According to r2SCAN meta-GGA, PaIO6 [R-3] has a mean Bader basin volume (Pa) of 15.9 Å³, a mean Bader basin volume (I) of 8.2 Å³ and a mean Bader basin volume (O) of 15.9 Å³. According to r2SCAN meta-GGA, orthorhombic Sr₅YIn₆ [Immm] has a mean Bader basin volume (Sr) of 21.9 Å³, a mean Bader basin volume (Y) of 19.4 Å³ and a mean Bader basin volume (In) of 42.6 Å³. According to r2SCAN meta-GGA, orthorhombic Sc₃Ni₆P₅ [Pmmn] has a mean Bader basin volume (Sc) of 10.3 Å³, a mean Bader basin volume (Ni) of 11.6 Å³ and a mean Bader basin volume (P) of 16.7 Å³. At the r2SCAN meta-GGA level, YNbO2(TeO3)2 [Cmce] shows a mean Bader basin volume (Y) of 12.1 Å³, a mean Bader basin volume (Nb) of 9.2 Å³, a mean Bader basin volume (Te) of 17.5 Å³ and a mean Bader basin volume (O) of 13.9 Å³. At the r²SCAN+rVV10 level, triclinic C₉H₉ClN₄O [P-1] shows a mean Bader basin volume (C) of 9.1 Å³, a mean Bader basin volume (H) of 5.5 Å³, a mean Bader basin volume (O) of 17.1 Å³, a mean Bader basin volume (N) of 12.3 Å³ and a mean Bader basin volume (Cl) of 31.1 Å³. At the r2SCAN meta-GGA level, trigonal YTiSbO₆ [P-31c] shows a mean Bader basin volume (Y) of 12.9 Å³, a mean Bader basin volume (Ti) of 6.8 Å³, a mean Bader basin volume (Sb) of 8.8 Å³ and a mean Bader basin volume (O) of 14.0 Å³. According to r2SCAN meta-GGA, orthorhombic Fe₃Pt [Pmmm] has a mean Bader basin volume (Fe) of 11.2 Å³ and a mean Bader basin volume (Pt) of 18.3 Å³. At the r²SCAN+U+rVV10 level, rhombohedral V₃Br₈ [R-3m] shows a mean Bader basin volume (V) of 10.8 Å³ and a mean Bader basin volume (Br) of 32.6 Å³.